r2SCAN, with faces that a learned potential relaxed and DFT didn't predicts that rhombohedral C3NTi5 (R3m) has a nanoparticle formation energy ΔEf at a size of 5 nm, using slab models relaxed only with a machine-learned interatomic potential of -0.907 eV atom⁻¹.
r2SCAN meta-GGA predicts that tetragonal CaNi2O2 (I4_1/amd) has a maximum local magnetic moment of 0.89 μ_B, a magnetization of 0.36 T, a magnitude of the spin polarisation of the Fermi-level density of states of 100 % and a ferromagnetic stabilization energy relative to the lowest competing magnetic order of 24 meV per magnetic atom.